hydroxylated α-Al2O3(0001), with 15.3 bridging OH per nm², reaction O-H* + B(OEt)3 → O-B(OEt)2* + EtOH (first ligand exchange), 1.37 nm² cell by r2SCAN+rVV10 → length of the newly formed B–O bond in the product 1.34 angstrom